First-principles data

We ran r²SCAN on an interstitial Ba impurity in hydrogenated silicon nitride dielectric (amorphous SiN:H, [H] = 20 at.%) (net charge 0, mean of per-cell minimum-energy sites) (remark: this method missed its lab check; the glass is a bond-switching model) and found that its separation of the barium atom from its closest neighbor is 2.52 Å.